Simulation summary

amorphous Hf58Zr42 oxynitride with 24% N
functional: r2SCAN with HSE06's shift
remark: a learned potential made the glass
computed E_Tauc: 3.66 eV
refractive index at 633 nm: 2.350

non-crystalline SiO2-SrO-Al2O3 (molar ratio 64.8:25.3:9.9)
functional: r2SCAN with HSE06's shift
remark: a learned potential made the glass
computed E_Tauc: 6.51 eV
refractive index at 633 nm: 1.557

non-crystalline SiO2-B2O3-Al2O3 (molar ratio 79.5:17.5:3)
functional: r2SCAN with HSE06's shift
remark: a learned potential made the glass
computed E_Tauc: 7.93 eV
refractive index at 633 nm: 1.470

amorphous Hf59La32Sr9 oxide
functional: r2SCAN with HSE06's shift
remark: a learned potential made the glass
computed E_Tauc: 5.45 eV
refractive index at 633 nm: 2.031

amorphous Hf62Zr11Te27 oxide
functional: r2SCAN with HSE06's shift
remark: a learned potential made the glass
computed E_Tauc: 4.07 eV
refractive index at 633 nm: 2.101

amorphous In30Sn26Mg24W20 oxide
functional: r2SCAN with HSE06's shift
remark: a learned potential made the glass
computed E_Tauc: 3.65 eV
refractive index at 633 nm: 1.989

amorphous Hf46Al37Nb17 oxide
functional: r2SCAN with HSE06's shift
remark: a learned potential made the glass
computed E_Tauc: 4.33 eV
refractive index at 633 nm: 2.009

amorphous Si87Al13 oxide
functional: r2SCAN with HSE06's shift
remark: a learned potential made the glass
computed E_Tauc: 7.24 eV
refractive index at 633 nm: 1.476

non-crystalline Se37Si32Ge21Ag10
functional: r2SCAN with HSE06's shift
remark: a learned potential made the glass; this method failed a lab check: Tauc gap, between like materials
computed E_Tauc: 0.725 eV

amorphous La56Nb36Hf8 oxide
functional: r2SCAN with HSE06's shift
remark: a learned potential made the glass
computed E_Tauc: 4.74 eV
refractive index at 633 nm: 2.096

non-crystalline Sb39Se34Ge27
functional: r2SCAN with HSE06's shift
remark: a learned potential made the glass; this method failed a lab check: Tauc gap, between like materials
computed E_Tauc: 0.530 eV

non-crystalline Ge32Te28Se22S18
functional: r2SCAN with HSE06's shift
remark: a learned potential made the glass; this method failed a lab check: Tauc gap, between like materials
computed E_Tauc: 1.07 eV

non-crystalline TiO2-BaO-ZrO2-Nb2O5 (molar ratio 50.5:22.6:19.4:7.5)
functional: r2SCAN with HSE06's shift
remark: a learned potential made the glass
computed E_Tauc: 4.36 eV
refractive index at 633 nm: 2.161

non-crystalline Al2O3-SrO-TiO2-HfO2 (molar ratio 42.9:22.9:22.9:11.4)
functional: r2SCAN with HSE06's shift
remark: a learned potential made the glass
computed E_Tauc: 4.63 eV
refractive index at 633 nm: 1.815

amorphous Hf82Sr18 oxide
functional: r2SCAN with HSE06's shift
remark: a learned potential made the glass
computed E_Tauc: 5.37 eV
refractive index at 633 nm: 2.025

non-crystalline Ge44Te38In18
functional: r2SCAN with HSE06's shift
remark: a learned potential made the glass; this method failed a lab check: Tauc gap, between like materials
computed E_Tauc: 0.282 eV

amorphous Si58Ca28Zr14 oxynitride with 7% N
functional: r2SCAN with HSE06's shift
remark: a learned potential made the glass
computed E_Tauc: 5.09 eV
refractive index at 633 nm: 1.695

non-crystalline Ge42Te37As21
functional: r2SCAN with HSE06's shift
remark: a learned potential made the glass; this method failed a lab check: Tauc gap, between like materials
computed E_Tauc: 0.461 eV

non-crystalline Te58Se22Ge20
functional: r2SCAN with HSE06's shift
remark: a learned potential made the glass; this method failed a lab check: Tauc gap, between like materials
computed E_Tauc: 0.741 eV

amorphous Al60Zr26Mg14 oxide
functional: r2SCAN with HSE06's shift
remark: a learned potential made the glass
computed E_Tauc: 5.40 eV
refractive index at 633 nm: 1.831

non-crystalline Si0.56Ba0.31Ca0.13O1.25N0.2
functional: r2SCAN with HSE06's shift
remark: a learned potential made the glass
computed E_Tauc: 5.27 eV
refractive index at 633 nm: 1.707

non-crystalline HfO2-Y2O3 (molar ratio 82.4:17.6)
functional: r2SCAN with HSE06's shift
remark: a learned potential made the glass
computed E_Tauc: 5.53 eV
refractive index at 633 nm: 2.058

amorphous Si50Sr27Al23 oxide
functional: r2SCAN with HSE06's shift
remark: a learned potential made the glass
computed E_Tauc: 6.10 eV
refractive index at 633 nm: 1.596

non-crystalline Si0.81Al0.19O0.38N1.02
functional: r2SCAN with HSE06's shift
remark: a learned potential made the glass
computed E_Tauc: 4.92 eV
refractive index at 633 nm: 1.922